| compound | system | theory | remark | result |
|---|---|---|---|---|
| Si2=N• dangling bond near the Si3N4/polar Al0.25Ga0.75N interfaces | 2.4 Å into the amorphous Si3N4 from interface 2, the N face, (000-1), of Al0.25Ga0.75N against Si3N4, total charge 0, reaction: N-H + H′2 → N-H′ + HH′ | HSE06 + transition-state theory with a kT/h prefactor | one path at one site in one model; an end point may not be fully relaxed; more than one step, with one saddle converged; not checked against measurements | log10 of the forward rate constant (s⁻¹) from the ZPE-corrected barrier at 125 °C -1.1; log10 of the forward rate constant (s⁻¹) from the ZPE-corrected barrier at 400 °C 4.9 |
| SiO2 on Si0.75Ge0.25(001) strained to Si | Si dangling bond (backed by two Si and one Ge, a model of the Pb1 centre) near the interface, 1.0 Å into the Si0.75Ge0.25 from interface 1, total charge -1, reaction: Si-H → H in one of that atom's back bonds | r²SCAN + transition-state theory with a kT/h prefactor | one path at one site in one model; a carrier stays in the bands, so the reacting atoms have another charge; the same calculation in HSE06 missed its lab check | log10 of the forward rate constant (s⁻¹) from the ZPE-corrected barrier at 125 °C -11.3; log10 of the forward rate constant (s⁻¹) from the ZPE-corrected barrier at 400 °C -1.2 |
| V_O near the SiO2/4H-SiC(11-20) interface | 3.2 Å into the amorphous SiO2 from interface 1, total charge 0, reaction: Si-Si + H2 → Si-H + H-Si | r²SCAN + transition-state theory with a kT/h prefactor | one path at one site in one model; may include a change elsewhere in the stack; not checked against measurements | log10 of the forward rate constant (s⁻¹) from the ZPE-corrected barrier at 125 °C -20.9; log10 of the forward rate constant (s⁻¹) from the ZPE-corrected barrier at 400 °C -6.8; base-10 logarithm of the reverse rate constant (s⁻¹) including zero-point energy at 125 °C -20.1; base-10 logarithm of the reverse rate constant (s⁻¹) including zero-point energy at 400 °C -6.4 |
| near-interface Si dangling bond with Si-Ge, Si-O and Si-Si back bonds in the stack of SiO2 on Si0.5Ge0.5(001) biaxially strained to match Si | 0.7 Å into the Si0.5Ge0.5 from interface 2, total charge 0, reaction: Si-H → bare Si + H on a nearby anion | HSE06 + transition-state theory with a kT/h prefactor | one path at one site in one model; this method missed its lab check | log10 of the forward rate constant (s⁻¹) from the ZPE-corrected barrier at 125 °C -26.7; log10 of the forward rate constant (s⁻¹) from the ZPE-corrected barrier at 400 °C -10.3; base-10 logarithm of the reverse rate constant (s⁻¹) including zero-point energy at 125 °C 6.7; base-10 logarithm of the reverse rate constant (s⁻¹) including zero-point energy at 400 °C 9.4 |
| a Ga dangling bond (backed by three As) near the interface of Al2O3 on In0.5Ga0.5As(110) | 1.2 Å into the In0.5Ga0.5As from interface 1, the upper (110) face of In0.5Ga0.5As against Al2O3, total charge 0, reaction: Ga-H + H′2 → Ga-H′ + HH′ | RPBE + transition-state theory with a kT/h prefactor | one path at one site in one model; not checked against measurements | log10 of the forward rate constant (s⁻¹) from the ZPE-corrected barrier at 125 °C 4.0; log10 of the forward rate constant (s⁻¹) from the ZPE-corrected barrier at 400 °C 7.9; base-10 logarithm of the reverse rate constant (s⁻¹) including zero-point energy at 125 °C -3.2; base-10 logarithm of the reverse rate constant (s⁻¹) including zero-point energy at 400 °C 3.6 |
| Ge dangling bond back-bonded to three Ge atoms near the HfO2/Ge(001) interface | 0.7 Å into the Ge from interface 2, the lower (001) face of Ge against HfO2, total charge 0, reaction: Ge-H → bare Ge + H on a nearby anion | r²SCAN + transition-state theory with a kT/h prefactor | one path at one site in one model; not checked against measurements | log10 of the forward rate constant (s⁻¹) from the ZPE-corrected barrier at 125 °C 5.4; log10 of the forward rate constant (s⁻¹) from the ZPE-corrected barrier at 400 °C 8.7; base-10 logarithm of the reverse rate constant (s⁻¹) including zero-point energy at 125 °C -1.7; base-10 logarithm of the reverse rate constant (s⁻¹) including zero-point energy at 400 °C 4.5 |
| a C dangling bond (backed by three C) near the interface of SiO2 on diamond(111) | 0.7 Å into the diamond from interface 1, total charge 0, reaction: C• + H2 → C-H + H | RPBE + transition-state theory with a kT/h prefactor | one path at one site in one model; not checked against measurements | log10 of the forward rate constant (s⁻¹) from the ZPE-corrected barrier at 125 °C 6.2; log10 of the forward rate constant (s⁻¹) from the ZPE-corrected barrier at 400 °C 9.2; base-10 logarithm of the reverse rate constant (s⁻¹) including zero-point energy at 125 °C 8.6; base-10 logarithm of the reverse rate constant (s⁻¹) including zero-point energy at 400 °C 10.6 |
| N dangling bond (backed by two Si) near the interface of Si3N4 on GaN(1-100) | 3.1 Å into the amorphous Si3N4 from interface 1, total charge 0, reaction: N• + H2 → N-H + H | HISS + transition-state theory with a kT/h prefactor | one path at one site in one model; not checked against measurements | log10 of the forward rate constant (s⁻¹) from the ZPE-corrected barrier at 125 °C 9.9; log10 of the forward rate constant (s⁻¹) from the ZPE-corrected barrier at 400 °C 11.4; base-10 logarithm of the reverse rate constant (s⁻¹) including zero-point energy at 125 °C 1.8; base-10 logarithm of the reverse rate constant (s⁻¹) including zero-point energy at 400 °C 6.6 |
| O vacancy close to the Si(001)/HfSiO4 interface | 2.7 Å into the amorphous HfSiO4 from interface 1, the upper (001) face of Si against HfSiO4, total charge 0, reaction: the O vacancy + H2 → 2 H on its cations | r²SCAN+rVV10 + transition-state theory with a kT/h prefactor | one path at one site in one model; not checked against measurements | log10 of the forward rate constant (s⁻¹) from the ZPE-corrected barrier at 125 °C 5.5; log10 of the forward rate constant (s⁻¹) from the ZPE-corrected barrier at 400 °C 8.8 |
| regular oxygen atom near the interface of HfO2 on silicon(001) | 0.1 Å into the amorphous HfO2 from interface 2, the lower (001) face of Si against HfO2, total charge +1, reaction: H in a bond of the channel → H on the interface's O | HISS + transition-state theory with a kT/h prefactor | one path at one site in one model; an end point may not be fully relaxed; more than one step, with one saddle converged; not checked against measurements | log10 of the forward rate constant (s⁻¹) from the ZPE-corrected barrier at 125 °C -6.3; log10 of the forward rate constant (s⁻¹) from the ZPE-corrected barrier at 400 °C 1.8 |
| Ga DB backed by three N atoms near the GaN(1-100)/SiO2 interface | 0.7 Å into the GaN from interface 2, total charge 0, reaction: Ga• + HF → Ga-F + H | HISS + transition-state theory with a kT/h prefactor | one path at one site in one model; an end point may not be fully relaxed; more than one step, with one saddle converged; not checked against measurements | log10 of the forward rate constant (s⁻¹) from the ZPE-corrected barrier at 125 °C -5.8; log10 of the forward rate constant (s⁻¹) from the ZPE-corrected barrier at 400 °C 2.1; base-10 logarithm of the reverse rate constant (s⁻¹) including zero-point energy at 125 °C 0.5; base-10 logarithm of the reverse rate constant (s⁻¹) including zero-point energy at 400 °C 5.8 |
| Si2N• center near the Si3N4/Si(001) interface | 3.0 Å into the amorphous Si3N4 from interface 1, total charge 0, reaction: N-H → bare N + H on a nearby anion | HISS + transition-state theory with a kT/h prefactor | one path at one site in one model; not checked against measurements | log10 of the forward rate constant (s⁻¹) from the ZPE-corrected barrier at 125 °C -12.7; log10 of the forward rate constant (s⁻¹) from the ZPE-corrected barrier at 400 °C -2.0; base-10 logarithm of the reverse rate constant (s⁻¹) including zero-point energy at 125 °C -0.6; base-10 logarithm of the reverse rate constant (s⁻¹) including zero-point energy at 400 °C 5.2 |